{"compound": "VPd₃", "space_group": "Pm3̄m", "system": "+1% biaxial strain in the (001) plane", "method": "DFT (PBEsol)", "electronic density of states near the Fermi level (within about 0.2 eV) [states/eV per atom]": 1.179, "spin polarization near the Fermi level [%]": 88.14, "max. atomic spin moment ms [Bohr magnetons]": 1.281, "strain-induced change in total energy [meV atom⁻¹]": 2.312, "average in-plane stress (tensile positive) [GPa]": 2.677}
{"compound": "NbMoC₂", "space_group": "P6̄m2", "method": "r2SCAN+D3(BJ)-ATM", "electronic density of states near the Fermi level (within about 0.4 eV) [states/eV per atom]": 0.494, "energy difference ΔE with respect to the P6̄2m ordered configuration [meV atom⁻¹]": -11.63}
{"compound": "Mg₂MnSe₃", "space_group": "Imm2", "method": "DFT-LDA", "net spin moment [Bohr magnetons per atom]": 0.83}
{"compound": "GaSe", "space_group": "P6₃/mmc", "method": "PBEsol+D3(BJ)", "electronic density of states near the Fermi level (within about 0.2 eV) [states/eV per atom]": 0.387, "average vF [10⁵ m/s]": 6.797, "energy per atom referenced to the I4/mmm structure [meV atom⁻¹]": 142.1}
{"compound": "MoWO6", "space_group": "P4mm", "method": "DFT (PBEsol)", "remark": "doubtful: two programs disagree under PBEsol", "lowest optical-branch frequency at the BZ center (negative for an imaginary mode) [1/cm]": -410.6}
{"compound": "NaTaI₆", "space_group": "C2/m", "method": "DFT-LDA", "remark": "doubtful: it includes the strain energy of another functional's geometry", "formation energy [eV per atom]": -1.05}
{"compound": "MgInSnBi", "space_group": "P4mm", "method": "SevenNet-l3i5 (machine-learned potential)", "bulk modulus K [GPa]": 43}
{"compound": "InGa₅Al₂As₈", "space_group": "C2", "system": "at 3 GPa", "method": "GLLB-SC", "calculated bandgap energy [eV]": 1.50}